Simulation summary

r²SCAN predicts that monoclinic BNb4Te5 (#12) has a field gradient Vzz (B) of -0.41 ×10²¹ V/m², a field gradient's asymmetry (B) of 0.46, a quadrupole coupling size (B) of 0.402 MHz and a highest NQR line (B) of 0.208 MHz.
r²SCAN gives orthorhombic GaMg2N4P (#31) a gap slope with pressure of 43.5 meV/GPa, a calculated gap slope with log volume of -7.44 eV, a calculated least direct gap slope with log volume of -7.44 eV and a hydrostatic bulk modulus of 171 GPa.
r2SCAN+U gives monoclinic FeO12P3Sr2 (#15) a distance to the next valence band of its spin of 0.00 eV.
r²SCAN gives orthorhombic Co3Ge5Sc2 (#36) a states at the Fermi level per eV per atom of its element (Sc 3d) of 0.41, a states at the Fermi level per eV per atom of its element (Co 3d) of 0.75, a states at the Fermi level per eV per atom of its element (Ge 4s) of 0.026 and a states at the Fermi level per eV per atom of its element (Ge 4p) of 0.21.
r2SCAN+rVV10 predicts that monoclinic Hf3Te4 (#12) has a unscreened plasma energy of free electrons of 2.31 eV, a least unscreened plasma energy over polarisations of 1.59 eV, a lowest plasmon of 18.44 eV, a sunlight absorbed by an opaque piece of 58 %, a daylight through a 10 nm film of 48 % and a width of hyperbolic range of 0.00 eV.
r²SCAN predicts that trigonal F6RbZn2 (#162) has a mean Bader basin volume (Rb) of 27.1 Å³, a mean Bader basin volume (Zn) of 8.0 Å³ and a mean Bader basin volume (F) of 15.6 Å³.
r²SCAN gives monoclinic Ag4Au3Mn (#12) a magnetic moment of 0.00 μB/atom.
r²SCAN predicts that tetragonal AgHf2Mo (#123) has a mean Bader charge (Hf) of 1.19 e, a mean Bader charge (Mo) of -1.23 e and a mean Bader charge (Ag) of -1.15 e.
r²SCAN predicts that Sc3NiIr (Pmmn) has a plasma frequency of 3.20 eV, a rms Fermi velocity of 2.70 ×10⁵ m/s, a resistivity times mean free path of 14.1 ×10⁻¹⁶ Ω m², a lowest plasma frequency of 2.59 eV, a highest plasma frequency of 3.71 eV and a resistivity times mean free path along best axis of 11.6 ×10⁻¹⁶ Ω m².
r²SCAN predicts that Mg4Ag5Ga2 (P2/m) has a states at the Fermi level per eV per atom of its element (Ag 4d) of 0.036, a states at the Fermi level per eV per atom of its element (Ga 4s) of 0.067 and a states at the Fermi level per eV per atom of its element (Ga 4p) of 0.33.
r²SCAN gives TiAgZn4 (P6/mmm) (remark: metallic, and in good metals electrons carry most of the heat) a bulk over shear modulus of 2.09, a longitudinal sound speed of 4.68 km/s, a transverse sound speed of 2.53 km/s, a mean sound speed of 2.82 km/s, a Debye temperature of 340 K and a minimum lattice thermal conductivity of 0.89 W/(m K).
r²SCAN predicts that tetragonal Ag2GeP2 (#122) has a bulk over shear modulus of 2.33, a longitudinal sound speed of 4.71 km/s, a transverse sound speed of 2.46 km/s, a mean sound speed of 2.75 km/s, a Debye temperature of 306 K and a minimum lattice thermal conductivity of 0.75 W/(m K).
r2SCAN+rVV10 predicts that orthorhombic FGaO (#59) has an electron mass within layers of 0.36 m_e, an electron density of states mass of 0.38 m_e, an effective density of conduction states at 300 K of 5.9e+18 per cm³, a distance to the next conduction band of 2.86 eV, a hole mass of 1.6 m_e and a hole mass within layers of 1.1 m_e.
r²SCAN predicts that trigonal AuPd3Sn2 (#164) has a calculated band gap with spin-orbit coupling of 0.00 eV.
r²SCAN gives Mg2NbIn4 (I4/mmm) a permittivity at 633 nm (ε1) of 8.5 and a permittivity at 633 nm (ε2) of 18.
r²SCAN predicts that rhombohedral ILi2O6Tl (#146) has an energy above hull of 19 meV/atom, a cohesive energy of 3.42 eV/atom, a density of 6.61 g/cm³ and a formation energy with spin-orbit coupling of -1.049 eV/atom.